First-principles data

When rhombohedral In5Al2P4As3 (No. 160) is calculated with DFT (PBEsol), the elastic stiffness c13 is 37.34 GPa, the elastic stiffness c33 is 126.1 GPa, the elastic stiffness c44 is 28.48 GPa, the isotropic Poisson ratio (VRH) is 0.288, the empirical Vickers hardness estimate is 4.934 GPa and the longitudinal sound velocity vl (polycrystalline) is 4.868 km/s. We ran vdW-DF3-opt1 on tetragonal ZnIn2Se4 (No. 111) and found that its elastic stiffness c13 is 32.46 GPa, its elastic stiffness c33 is 55.62 GPa, its elastic stiffness c44 is 29.60 GPa, its isotropic Poisson ratio (VRH) is 0.283, its longitudinal sound velocity vl (polycrystalline) is 3.513 km/s and its vt (polycrystal) is 1.933 km/s.